r²SCAN+rVV10 with HSE06 band edges predicts that copper indium telluride (001) (I-42d)/aluminum antimonide (100) (F-43m), lattice match 2 (remark: not checked against measurements) has a valence band offset Ev(CuInTe2) − Ev(AlSb) of 0.38 eV and a conduction band offset Ec(CuInTe2) − Ec(AlSb) of -0.35 eV.

r²SCAN+rVV10 with HSE06 band edges predicts that Sr3Sn2O7(100) (Cmcm)/BaCu2O2(001) (I4_1/amd) has a valence band offset Ev(Sr3Sn2O7) − Ev(BaCu2O2) of -1.93 eV and a conduction band offset Ec(Sr3Sn2O7) − Ec(BaCu2O2) of -0.38 eV.

r²SCAN+rVV10 with HSE06 band edges predicts that dicalcium silicide (001) (Pnma)/K2Pt(111) (Fm-3m) has a valence band offset Ev(Ca2Si) − Ev(K2Pt) of 1.63 eV and a conduction band offset Ec(Ca2Si) − Ec(K2Pt) of 0.48 eV.

r²SCAN+rVV10 with dielectric-dependent hybrid r²SCAN band edges predicts that P-4m2 AlGaAs2(100) [zincblende (110)] on F-43m GaP(110) (remark: not checked against measurements) has a valence band offset Ev(AlGaAs2) − Ev(GaP) of 0.28 eV and a conduction band offset Ec(AlGaAs2) − Ec(GaP) of -0.17 eV.

r²SCAN+rVV10 with HSE06 band edges predicts that bismuth oxyselenide (103) (I4/mmm)/cesium lead bromide (110) (Pm-3m) has a valence band offset Ev(Bi2O2Se) − Ev(CsPbBr3) of -0.71 eV.

r²SCAN+rVV10 with HSE06 band edges gives magnesium germanide (110) (Fm-3m)/zinc metastannate (11-20) (R3c) a valence band offset Ev(Mg2Ge) − Ev(ZnSnO3) of 3.58 eV and a conduction band offset Ec(Mg2Ge) − Ec(ZnSnO3) of 0.85 eV.

r²SCAN+rVV10 with HSE06 band edges predicts that praseodymium oxysulfide (01-11) (P-3m1)/barium zinc oxysulfide (010) (Cmcm) (remark: 4f levels left out) has a valence band offset Ev(Pr2O2S) − Ev(BaZnOS) of 0.08 eV and a conduction band offset Ec(Pr2O2S) − Ec(BaZnOS) of 0.58 eV.

r²SCAN+rVV10 with HSE06 band edges gives AlGaN2(100) (Pmc2_1) [wurtzite (11-20)]/AlInN2(010) (Pmc2_1) [wurtzite (10-10)] a valence band offset Ev(AlGaN2) − Ev(AlInN2) of -0.59 eV and a conduction band offset Ec(AlGaN2) − Ec(AlInN2) of 1.28 eV.

r²SCAN+rVV10 with HSE06 band edges gives silver sulfate (011) (Fddd)/zinc gallate (110) (Fd-3m) a valence band offset Ev(Ag2SO4) − Ev(ZnGa2O4) of 1.19 eV and a conduction band offset Ec(Ag2SO4) − Ec(ZnGa2O4) of -0.07 eV.

r²SCAN+rVV10 with HSE06 band edges predicts that bismuth oxyfluoride (001) (P4/nmm)/Cu2ZnGeTe4(001) (I-4) has a valence band offset Ev(BiOF) − Ev(Cu2ZnGeTe4) of -2.80 eV.

r²SCAN+rVV10 with HSE06 band edges gives barium bromide (001) (Pnma)/GST(0001) (P-3m1) a valence band offset Ev(BaBr2) − Ev(Ge2Sb2Te5) of -1.82 eV and a conduction band offset Ec(BaBr2) − Ec(Ge2Sb2Te5) of 3.04 eV.

r²SCAN+rVV10 with HSE06 band edges gives P-31m CaSb2O6(10-12) on F-43m GaP(100) a valence band offset Ev(CaSb2O6) − Ev(GaP) of -3.78 eV and a conduction band offset Ec(CaSb2O6) − Ec(GaP) of -1.19 eV.

HSE06 predicts that zinc germanium phosphide (110) (I-42d)/copper aluminum disulfide (110) (I-42d) (remark: not checked against measurements) has a valence band offset Ev(ZnGeP2) − Ev(CuAlS2) of 0.65 eV and a conduction band offset Ec(ZnGeP2) − Ec(CuAlS2) of -0.61 eV.

r²SCAN+rVV10 with HSE06 band edges gives I-42d CuInSe2(101) on I4/mmm Ba2ZrS4(110) a valence band offset Ev(CuInSe2) − Ev(Ba2ZrS4) of 0.98 eV and a conduction band offset Ec(CuInSe2) − Ec(Ba2ZrS4) of 0.36 eV.

r²SCAN+rVV10 with HSE06 band edges predicts that yttrium nitride (100) (Fm-3m)/barium peroxide (001) (I4/mmm) has a valence band offset Ev(YN) − Ev(BaO2) of 2.31 eV and a conduction band offset Ec(YN) − Ec(BaO2) of -0.48 eV.

r²SCAN+rVV10 with dielectric-dependent hybrid r²SCAN band edges gives AlInAs2(001) (P-4m2) [zincblende (100)]/zinc selenide (100) (F-43m), lattice match 2 (remark: not checked against measurements) a valence band offset Ev(AlInAs2) − Ev(ZnSe) of 0.62 eV and a conduction band offset Ec(AlInAs2) − Ec(ZnSe) of -0.53 eV.